DFT results

| compound | space group | system | method | remark | result |
|---|---|---|---|---|---|
| BaPdSeS | P21/m | - | MS2 | doubtful: it includes the strain energy of another functional's geometry | formation energy -1.29 eV per atom |
| Co3Pt3Ni2 | Immm | (100) surface, 3.6-Å-thick slab | HSE | - | density of states within about 0.2 eV of the Fermi level 0.254 states/eV per atom; spin polarisation near the Fermi level -22.50 %; largest spin moment on one atom 2.471 μB |